First-principles data

(11-20)-oriented hexagonal ZrNi₂Sn surface (P6₃/mmc), film thickness 10.6 Å
functional: r²SCAN+rVV10
surface energy σ: 2.09 J/m^2

BaAlGeF (P4/nmm), neutral Cu interstitial, 32-atom cell
functional: HSE06
remark: doubtful
total spin magnetic moment of the cell: 0.500 μB
highest spin moment of any atom: 0.032 μB